DFT results

With r²SCAN, we obtain for off-center F on Si's site in ZrSi2 [Cmcm] (the 4c Si site whose nearest neighbor is Si at 2.60 Å) (remark: not checked against measurements) a formation energy above that of the most favorable F site, at the Zr-rich extreme where the formation energy of a native defect falls to zero of 0.05 eV and a defect formation energy relative to the lowest-energy F site, with chemical potentials halfway between their extremes of 0.05 eV.